Simulation summary

Compound, Symmetry, Functional, Long-wavelength refractive index, Electronic dielectric constant, Refractive index at 589 nm, Birefringence Δn at long wavelengths, Birefringence Δn at 589 nm, Direct-transition absorption onset at α = 1 × 10⁴ cm⁻¹ [eV]
monoclinic SnCs3Te3, "C2/c, monoclinic", r2SCAN+rVV10 shifted to the HSE06 gap, 2.33, 5.43, 2.99, 0.106, 0.563, 1.95